DFT results

Q: What does PET-OMat-S (machine-learned potential) give for rock-salt LaSb (space group Fm-3m) (+1.5% biaxial strain in the (001) plane, other dimensions held)?
A: The energy relative to the unstrained structure is 6.181 meV atom⁻¹ and the avg. in-plane stress (+ = tension) is 1.804 GPa.

Q: What does PET-OMAD-S (machine-learned potential) give for Nb2WMo2 (space group R-3m, no. 166) ((0001)-plane biaxial strain: -3%)?
A: The energy relative to the unstrained structure is 24.45 meV atom⁻¹ and the avg. in-plane stress (+ = tension) is -8.271 GPa.

Task: estimate the DFT-LDA result for ZrPtS2Se2 (space group C2/m, no. 12) ((100)-plane biaxial strain: -1%).
Answer: energy relative to the unstrained structure 1.556 meV atom⁻¹ and avg. in-plane stress (+ = tension) -1.207 GPa

Task: estimate the MACE-MPA-0 (machine-learned potential) result for Sc2InAlN4 (space group P2/m, no. 10) ([001] axis strained uniaxially by +0.75%).
Answer: energy relative to the unstrained structure 0.638 meV atom⁻¹ and tension-positive uniaxial stress 2.456 GPa

Task: estimate the DFT (PBEsol) result for InGaAl2P4 (space group R3m, no. 160) ((10-10)-plane biaxial strain: +1.5%).
Answer: energy relative to the unstrained structure 4.613 meV atom⁻¹ and avg. in-plane stress (+ = tension) 2.299 GPa

Task: estimate the GFN1-xTB (tight binding) result for CaGa4O7 (space group C2/c) (-3% uniaxial strain along [001]).
Answer: energy relative to the unstrained structure 4.281 meV atom⁻¹ and tension-positive uniaxial stress -3.388 GPa

Task: estimate the DFT (PBEsol) result for Si3GeSn2 (space group I-4m2) (+6.75% shear strain between [001] and [110]).
Answer: energy relative to the unstrained structure 18.42 meV atom⁻¹ and τ_shear 3.472 GPa

Q: What does optB88-vdW give for ordered RbCl0.6Br0.4 (space group Immm, no. 71) ((001)-plane biaxial strain: +0.5%)?
A: The energy relative to the unstrained structure is 0.192 meV atom⁻¹ and the avg. in-plane stress (+ = tension) is 0.157 GPa.